At the DFT-HSE06 level, Cd1 S2 Se1 Zn2 (C222) shows a volume of 20.4 Å³ per atom.